Simulation summary

According to rev-vdW-DF2, Ta(HF)N_ad on N-term. ε-TaN(10-11) (remark: some starts fell apart, so it may be short-lived) has a minimum bond length from adsorbed-species tantalum to surface nitrogen of 2.04 angstrom, a d_min(Ta_ads-Ta_surf) of 2.82 angstrom, a minimum bond length from adsorbed-species nitrogen to surface tantalum of 2.02 angstrom, a Ta–F bond distance in the adsorbate of 2.29 angstrom, a F–H bond distance in the adsorbate of 1.02 angstrom and a Ta–N bond distance in the adsorbate of 1.90 angstrom.